{"formula": "strontium platinum aluminum germanide Sr₂Pt₃Al₄Ge", "sg": "#115", "xc": "r²SCAN", "NN Pt–Al separation [angstrom]": 2.53, "NN Al–Ge separation [angstrom]": 2.59, "NN Sr–Al separation [angstrom]": 3.32}
{"formula": "Hf-Mn-Zn compound Hf₂MnZn", "sg": "#123", "xc": "r²SCAN", "NN Hf–Mn separation [angstrom]": 2.72, "NN Hf–Zn separation [angstrom]": 2.86}